DFT results

compound & space group & method & result \\
\hline
C$_{15}$H$_{11}$IO$_2$S & P$\bar{1}$, #2 & r²SCAN+rVV10 & avg. Bader vol. (C) 10.6 Å³; avg. Bader vol. (H) 6.5 Å³; avg. Bader vol. (O) 15.2 Å³; avg. Bader vol. (S) 16.7 Å³; avg. Bader vol. (I) 44.0 Å³ \\
Sc2MgRh4Ga & R-3m & r2SCAN & avg. Bader vol. (Sc) 9.6 Å³; avg. Bader vol. (Mg) 5.2 Å³; avg. Bader vol. (Rh) 21.1 Å³; avg. Bader vol. (Ga) 12.9 Å³ \\
BaMg$_3$Ga$_2$ & C2/m, #12 & r2SCAN & avg. Bader vol. (Ba) 30.7 Å³; avg. Bader vol. (Mg) 10.2 Å³; avg. Bader vol. (Ga) 46.0 Å³ \\
BaPtZn2 & R-3m & r2SCAN & avg. Bader vol. (Ba) 29.7 Å³; avg. Bader vol. (Pt) 30.1 Å³; avg. Bader vol. (Zn) 17.7 Å³ \\
Ti$_3$CNS & P$\bar{3}$m1, #164 & r2SCAN & avg. Bader vol. (Ti) 8.4 Å³; avg. Bader vol. (C) 12.9 Å³; avg. Bader vol. (N) 12.0 Å³; avg. Bader vol. (S) 18.5 Å³ \\
Ca$_5$PdPt$_4$ & P4/mmm, #123 & r2SCAN & avg. Bader vol. (Ca) 12.7 Å³; avg. Bader vol. (Pd) 28.7 Å³; avg. Bader vol. (Pt) 29.4 Å³ \\
MnOF & C2/m, #12 & r²SCAN+U & avg. Bader vol. (Mn) 8.0 Å³; avg. Bader vol. (O) 13.0 Å³; avg. Bader vol. (F) 12.5 Å³ \\
KMnCl3 & Pm-3m & r²SCAN+U & avg. Bader vol. (K) 23.1 Å³; avg. Bader vol. (Mn) 10.9 Å³; avg. Bader vol. (Cl) 31.0 Å³ \\
Fe$_7$SnN$_2$ & P4/mmm, #123 & r2SCAN & avg. Bader vol. (Fe) 11.3 Å³; avg. Bader vol. (Sn) 18.9 Å³; avg. Bader vol. (N) 8.7 Å³ \\
Pt$_2$ZrGa & P6$_3$/mmc, #194 & r2SCAN & avg. Bader vol. (Pt) 21.4 Å³; avg. Bader vol. (Zr) 13.2 Å³; avg. Bader vol. (Ga) 13.0 Å³ \\
Nb$_2$WSe$_2$S$_4$ & Cm, #8 & r²SCAN+rVV10 & avg. Bader vol. (Nb) 12.5 Å³; avg. Bader vol. (W) 14.3 Å³; avg. Bader vol. (Se) 23.7 Å³; avg. Bader vol. (S) 23.3 Å³ \\
Y2AgAu & P4/mmm & r2SCAN & avg. Bader vol. (Y) 16.4 Å³; avg. Bader vol. (Ag) 29.7 Å³; avg. Bader vol. (Au) 31.2 Å³ \\